r2SCAN meta-GGA gives a neutral copper antisite on the aluminum site in chalcopyrite copper aluminium disulphide (32 atoms per supercell, pure elements as reference) a formation energy of 2.76 eV.
rVV10 predicts that a neutral hydrogen interstitial in ordered Sn0.5Ge0.5O2 (P-3m1, trigonal) (24 atoms per supercell, pure elements as reference) has a formation energy of -0.23 eV.
PBE+D3(BJ) predicts that a neutral sulfur antisite on the molybdenum site (next to 5 S and 1 Se) in ordered W0.5Mo0.5S1.25Se0.75 (Pm, monoclinic) (24 atoms per supercell, pure elements as reference) has a formation energy of 5.57 eV.
r2SCAN+D3(BJ) gives a neutral selenium antisite on the zirconium site (next to 6 Se) in Zr3S2Se4 (P-3m1, trigonal) (36 atoms per supercell, pure elements as reference) a formation energy of 5.70 eV.
DFT-LDA gives a neutral antimony-site vacancy (site 2 of 2) in GeSb2S4 (R3m, rhombohedral) (28 atoms per supercell, pure elements as reference) (remark: doubtful: it includes the strain energy of another functional's geometry) a formation energy of 1.53 eV.
r2SCAN meta-GGA gives a neutral silicon-site vacancy in FeSi-type ruthenium monosilicide (supercell of 32 atoms, under silicon-rich conditions) (remark: doubtful: it includes the strain energy of another functional's geometry) a formation energy of 2.70 eV.
DFT-LDA predicts that a neutral magnesium antisite on the aluminum site in MgInAlO4 (R3m, rhombohedral) (28 atoms per supercell, pure elements as reference) (remark: doubtful: it includes the strain energy of another functional's geometry) has a formation energy of 3.47 eV.
PBE+D3(BJ) predicts that a neutral selenium-site vacancy (site 1 of 3) in ordered GaSe0.75S0.25 (Imm2, orthorhombic) (32 atoms per supercell, pure elements as reference) has a formation energy of 2.91 eV.
PET-OMAD-S (machine-learned potential) gives a neutral zirconium-site vacancy in ordered Hf0.5Zr0.5SeTe (Pm, monoclinic) (24 atoms per supercell, pure elements as reference) (remark: doubtful: it includes the strain energy of another functional's geometry) a formation energy of 4.95 eV.
PET-OMat-S+D3(BJ) (machine-learned potential) predicts that a neutral silicon antisite on the nitrogen site in willemite-II trisilicon tetranitride (supercell of 28 atoms, under nitrogen-rich conditions) has a formation energy of 9.64 eV.
PET-OMat-S (machine-learned potential) predicts that a neutral aluminum-site vacancy (site 3 of 3) in NbWAl6 (Cmmm, orthorhombic) (32 atoms per supercell, pure elements as reference) has a formation energy of 1.25 eV.
DFT-LDA predicts that a neutral oxygen-site vacancy in zircon-type BNbO4 (36 atoms per supercell, pure elements as reference) (remark: doubtful: it includes the strain energy of another functional's geometry) has a formation energy of 5.91 eV.